First-principles data

When Ni3Fe (Pm-3m) is measured, the saturation moment per atom is 1.2 μB (Cu3Au type, ordered, approximate). PW91 predicts that L12 Ni3Fe (Pm-3m) has a magnetic moment of 1.17 μB per atom.

AM05 gives Mn2NiPd3Ge3 (Amm2) a magnetic moment of 0.74 μB per atom.

WC gives TiNbCo2 (P4/mmm) a magnetic moment of 0.63 μB per atom.

DFT (PBE) gives the (11-20) surface of MnZnTe2 (R3m) (6.5 Å thick) (remark: not the ground state) a magnetic moment of 1.25 μB per atom.

r²SCAN+rVV10 gives TiV2MoO8 (P-1) a magnetic moment of 0.33 μB per atom.

DFT (r2SCAN) gives the (001) surface of Ni (Fm-3m) (15.8 Å film) a magnetic moment of 0.75 μB per atom.

DFT (PBEsol) gives the (001) surface of FeB-type MnB (6.1 Å thick) a magnetic moment of 0.79 μB per atom.

optB88-vdW predicts that a two-dimensional (2D) nanosheet of BiI3-type FeCl3 (1L nanosheet) (remark: not the ground state) has a magnetic moment of 1.25 μB per atom.

DFT (r2SCAN) gives the (11-20) surface of CoFe (P-6m2) (5.0 Å thick) a magnetic moment of 2.45 μB per atom.

HSE03 gives a two-dimensional (2D) nanosheet of InCr3O4Cl4 a magnetic moment of 0.75 μB per atom.

DFT (LDA) predicts that MnVO4 (Cmcm) has a magnetic moment of 0.34 μB per atom.

r²SCAN+rVV10 predicts that a sheet of VOCl (Pmmn) (2 layers) has a magnetic moment of 0.67 μB per atom.

r²SCAN+rVV10 gives a sheet of CrBr3 (R-3) (2 layers) a magnetic moment of 0.75 μB per atom.

DFT (PBE) gives a (0001)-oriented slab of Ir2Ni (film thickness ~13 Å, {111}-oriented with respect to the parent cubic axes) a magnetic moment of 0.25 μB per atom.

DFT (PBEsol) gives Heusler FeCo2In a magnetic moment of 1.27 μB per atom.

DFT (r2SCAN) predicts that the (110) surface of half-Heusler MnNiAs (4.0 Å thick) has a magnetic moment of 1.52 μB per atom.